Computed values

compound	symmetry	system	method	remark	result
Sr₂Ga₃	Cmcm	-	v2-sregTM	-	D(E) averaged from about 0.4 eV below to about 0.4 eV above EF 0.583 states/eV per atom
La₃SmN₄	Pm3̄m	-	HSE06	doubtful: the run may have ended in a false, metastable or unconverged electronic or spin state	D(E) averaged from about 0.4 eV below to about 0.4 eV above EF 0.462 states/eV per atom; spin polarization near EF 98.40 %; modulus of rigidity (Hill average) 76.05 GPa; Young's modulus (Voigt–Reuss–Hill average) 186.1 GPa; max. atomic spin moment ms 5.170 μB
Hf₃S₅Te	P3m1	substitutional Sb on the Te site (Sb_Te), 1 of 4 replaced	OFR2	-	D(E) averaged from about 0.4 eV below to about 0.4 eV above EF 0.197 states/eV per atom
Os₇Ru₂As₆	R3	-	r²SCAN+SOC	-	D(E) averaged from about 0.4 eV below to about 0.4 eV above EF 0.679 states/eV per atom
Co4AlB	I422	-	r²SCAN	-	D(E) averaged from about 0.4 eV below to about 0.4 eV above EF 0.767 states/eV per atom; spin polarization near EF -70.94 %; max. atomic spin moment ms 1.517 μB; mixing energy relative to Co₂B and Co₂Al in the I4/mcm structure 116.8 meV per atom
Pd₆SnSb₂	P6̄2m	neutral Pd vacancy (V_Pd) (12-fold site), calculated in a cell of 27 atoms	r²SCAN	-	D(E) averaged from about 0.4 eV below to about 0.4 eV above EF 0.381 states/eV per atom
Rh2Pd	I4/mmm	Ru substituting for Rh, 1 in 18	r²SCAN+rVV10	-	D(E) averaged from about 0.4 eV below to about 0.4 eV above EF 1.501 states/eV per atom
Ba₂RuFeO₆	Fm3̄m	substitutional F on the O site (F_O), 1 of 24 replaced	HSE06	not the ground state	D(E) averaged from about 0.4 eV below to about 0.4 eV above EF 0.086 states/eV per atom; spin polarization near EF -100 %; max. atomic spin moment ms 4.094 μB
AuAgCu₂	P4/mmm	neutral Cu vacancy (V_Cu), calculated in a cell of 32 atoms	PBEsol	-	D(E) averaged from about 0.4 eV below to about 0.4 eV above EF 0.278 states/eV per atom
Pt5S4Se3Te3	P1	As substituting for S (site 4 of 4), 1 in 8	r²SCAN+D3(BJ)	-	D(E) averaged from about 0.4 eV below to about 0.4 eV above EF 0.209 states/eV per atom
eta2-AlCu	C2/m	substitutional Pd on the Al site (Pd_Al) (next to 5 Al and 6 Cu), 1 of 15 replaced	HSE06	-	D(E) averaged from about 0.4 eV below to about 0.4 eV above EF 0.189 states/eV per atom
Ni3AgCu4	Pmm2	neutral Ni vacancy (next to 6 Cu and 6 Ni), 32-atom cell	r²SCAN	-	D(E) averaged from about 0.4 eV below to about 0.4 eV above EF 0.788 states/eV per atom; spin polarization near EF -43.86 %; max. atomic spin moment ms 0.574 μB
AgCu₂Al₂	P4/mbm	neutral Cu vacancy (V_Cu), calculated in a cell of 40 atoms	r²SCAN+D4	-	D(E) averaged from about 0.4 eV below to about 0.4 eV above EF 0.233 states/eV per atom
TiCu₃S₄	I4̄2m	neutral Cu vacancy (V_Cu) (site 2 of 2), calculated in a cell of 32 atoms	HSE06	-	D(E) averaged from about 0.4 eV below to about 0.4 eV above EF 0.613 states/eV per atom
Sc₂ZrNi₄Si₄	Immm	-	r²SCAN	-	D(E) averaged from about 0.4 eV below to about 0.4 eV above EF 0.484 states/eV per atom
LaAuSi	Cmcm	-	MS1	-	D(E) averaged from about 0.4 eV below to about 0.4 eV above EF 0.507 states/eV per atom